Calculated properties

1. lead monoxide (space group Ibam): r2SCAN meta-GGA (remark: without LO-TO splitting) highest phonon wavenumber at q = 0 (without LO–TO splitting) 462 cm^-1
2. AgGaI4 (space group I-4): r2SCAN+rVV10 (remark: without LO-TO splitting) highest phonon wavenumber at q = 0 (without LO–TO splitting) 217 cm^-1